WSSe, neutral Se on the S site (Se<sub>S</sub>) in a sheet, 36-atom cell, μ<sub>i</sub> = μ<sub>i</sub>(pure element) by PBE → ΔE<sub>f</sub> 0.34 eV